First-principles data

compound  system  method  valence band maximum below the vacuum level [eV]
CdO  sheet, -2.4% biaxial strain in its plane  rSCAN  3.9